* BeHgZnS3 (Imm2): DFT (r2SCAN) ΔE<sub>f</sub> -0.76 eV per atom
* triclinic Sr<sub>2</sub>Se<sub>5</sub>S (P1): DFT (PBEsol) ΔE<sub>f</sub> -0.98 eV per atom
* tetragonal ZrCo<sub>2</sub>Sb<sub>2</sub> (I4/mmm): MACE-MPA-0 (machine-learned potential) (remark: doubtful: it relaxed to a cell whose proportions differ from the given one's by over 8%) ΔE<sub>f</sub> -0.13 eV per atom
* trigonal SnInBiSe (P3m1): DFT-LDA (remark: doubtful: it includes the strain energy of another functional's geometry) ΔE<sub>f</sub> -0.17 eV per atom
* trigonal V<sub>3</sub>PtS<sub>3</sub>Se<sub>5</sub> (P3m1): DFT-LDA (remark: doubtful: it includes the strain energy of another functional's geometry) ΔE<sub>f</sub> -0.73 eV per atom
* TaPd (P4/mmm): RPA@r2SCAN ΔE<sub>f</sub> -0.31 eV per atom
* cubic Mg<sub>2</sub>NiAu (Fm-3m): vdW-DF2 ΔE<sub>f</sub> -0.43 eV per atom
* hexagonal Cs<sub>3</sub>AgTe (P6<sub>3</sub>/m): revTPSS (remark: doubtful: it includes the strain energy of another functional's geometry) ΔE<sub>f</sub> -0.54 eV per atom
* CsYCdCl6 (P312): DFT (r2SCAN) ΔE<sub>f</sub> -2.18 eV per atom
* monoclinic Zr<sub>3</sub>S<sub>3</sub>Se<sub>2</sub>Te (Cm): vdW-DF-cx (remark: doubtful: it includes the strain energy of another functional's geometry) ΔE<sub>f</sub> -1.44 eV per atom
* SrRhSn (P4/nmm): DFT (r2SCAN) ΔE<sub>f</sub> -0.68 eV per atom
* V4ZnGeC2 (P-6m2): DFT (r2SCAN) ΔE<sub>f</sub> -0.50 eV per atom
* NiSn2 (Fm-3m): RPA@r2SCAN ΔE<sub>f</sub> -0.19 eV per atom
* trigonal Cd<sub>4</sub>Be<sub>2</sub>STe<sub>5</sub> (P3m1): r2SCAN-L ΔE<sub>f</sub> -0.40 eV per atom
* IrPt3Si8 (Pm-3m): r2SCAN+rVV10 ΔE<sub>f</sub> -0.49 eV per atom
* WTi5C6 (P-6m2): SevenNet-l3i5 (machine-learned potential) ΔE<sub>f</sub> -0.32 eV per atom
* V2Rh3 (Immm): DFT (PBEsol) ΔE<sub>f</sub> -0.35 eV per atom
* orthorhombic ZnCuAl (Ama2): DFT (PBEsol) ΔE<sub>f</sub> -0.10 eV per atom
* tetragonal KNa<sub>2</sub>AsO<sub>4</sub> (I-42m): hybrid DFT (HSE06) ΔE<sub>f</sub> -1.80 eV per atom
* TaMoGe2Si2 (C2/m): AM05 (remark: doubtful: it includes the strain energy of another functional's geometry) ΔE<sub>f</sub> -0.40 eV per atom
* CaPdAuGa2 (I-4m2): DFT (PBEsol) ΔE<sub>f</sub> -0.63 eV per atom
* hexagonal ScZrZn<sub>4</sub>Ga<sub>2</sub> (P-6m2): DFT (PBEsol) ΔE<sub>f</sub> -0.26 eV per atom
* LuRhH6 (R-3m): hybrid DFT (HSE06) ΔE<sub>f</sub> -0.45 eV per atom
* monoclinic In<sub>5</sub>Al<sub>3</sub>N<sub>8</sub> (Cm): vdW-DF-cx (remark: doubtful: it includes the strain energy of another functional's geometry) ΔE<sub>f</sub> -0.64 eV per atom
* K2AgYI6 (R3): WC (remark: doubtful: it includes the strain energy of another functional's geometry) ΔE<sub>f</sub> -1.55 eV per atom
* InGa2AlP4 (Pm): PET-OMat-S (machine-learned potential) ΔE<sub>f</sub> -0.40 eV per atom
* Zr3CuAu2Ga3Sn3 (P-1): DFT-LDA (remark: doubtful: it includes the strain energy of another functional's geometry) ΔE<sub>f</sub> -0.46 eV per atom
* orthorhombic Ba<sub>2</sub>Ga<sub>2</sub>O<sub>5</sub> (Imma): DFT (r2SCAN) ΔE<sub>f</sub> -2.47 eV per atom
* hexagonal AgIn<sub>2</sub> (P6<sub>3</sub>/mmc): DFT (r2SCAN) ΔE<sub>f</sub> 0.00 eV per atom
* orthorhombic K<sub>2</sub>TiO<sub>3</sub> (Imm2): optB88-vdW ΔE<sub>f</sub> -2.78 eV per atom [observed: K2TiO3 (Cmcm): formation enthalpy -1610 kJ/mol]
* HfTi5C6 (P-3m1): MS-B86bl (remark: doubtful: it includes the strain energy of another functional's geometry) ΔE<sub>f</sub> -0.91 eV per atom
* tetragonal LaCo<sub>2</sub>Ga<sub>2</sub> (I4/mmm): DFT (PBEsol) ΔE<sub>f</sub> -0.41 eV per atom